First-principles data

Q: What does r²SCAN ΔSCF on r²SCAN+rVV10 geometries give for a surface Hf atom (bonded to 6 O, and to Cl of the adsorbate; 1.4 Å below the adsorbate-free surface's top heavy atom) beside reacted HCl (split into Cl (on Hf) and H (on O)) on amorphous HfO2 with 6.7 OH per nm² (coverage 0.84 per nm²) (remark: its lab check passed, but had no case like this; one small patch, and a learned potential made the glass; its calibration, in a metal, may not carry over; other products may be lower; less sure for a transition metal in a compound)?
A: The Hf 4f7/2 binding energy (referenced to the vacuum level of the adsorbate-free surface, calibrated to one measured line) is 21.53 eV.